At the DFT-r2SCAN level, LaAuO3 (Pnma) shows a density of 8.61 g/cm3 and a cohesive energy per atom of 5.17 eV atom⁻¹.

At the r2SCAN, from the Fermi surface level, L12 Pd3Pb shows a mean plasma energy ħω_p of 1.79 eV.

According to DFT-r2SCAN, LiIn2SbO6 (Pmn2_1) has a net spin moment of 0.0 μB per atom.

At the DFT-r2SCAN level, ZrAl3-type MgPd3 shows a net spin moment of 0.0 μB per atom.